DFT results

Calculations on GaAlNAs (P-4m2) with PET-OMat-S (machine-learned potential) yield a formation energy of -0.36 eV per atom.
Calculations on Zn2SnS4 (I-4) with SevenNet-l3i5+D3(BJ) (machine-learned potential) yield a formation energy of -0.68 eV per atom.
Calculations on CsGaS2-mC16 (C2/c) with hybrid DFT (HSE06) (remark: doubtful: it includes the strain energy of another functional's geometry) yield a formation energy of -1.19 eV per atom.
Calculations on Al₅P₃As₂ (I4̄m2) with PBEsol+D3(BJ) (remark: doubtful: it includes the strain energy of another functional's geometry) yield a formation energy of -0.45 eV per atom.
With DFT (LDA), we obtain for Bi2Sb4O8S (P-1) a formation energy of -1.17 eV per atom.
Calculations on IrRuPt2O8 (Immm) with SevenNet-l3i5 (machine-learned potential) yield a formation energy of -0.72 eV per atom.
Calculations on BaCaZn (I4mm) with DFT (r2SCAN) yield a formation energy of -0.13 eV per atom.
With DFT-PBEsol, we obtain for YAu5 (F-43m) a formation energy of -0.46 eV per atom.
With rVV10, we obtain for AlFBrI (R3m) a formation energy of -1.39 eV per atom.
Calculations on Ti₂CuAg₃ (P6̄m2) with SCAN (remark: doubtful: it includes the strain energy of another functional's geometry) yield a formation energy of 0.04 eV per atom.
With DFT-PBEsol, we obtain for MgCd₃S₃Se (Pm) a formation energy of -0.81 eV per atom.
With DFT (r2SCAN), we obtain for PbGe₂S₂Se (Cmc2₁) a formation energy of -0.34 eV per atom.